DFT results

The (1 0 0) face of IrRh (No. 59) (12.1 Å thick film) was studied in HSE06 (remark: doubtful), where its D(E) averaged from about 0.2 eV below to about 0.2 eV above EF equals 0.894 states/eV per atom.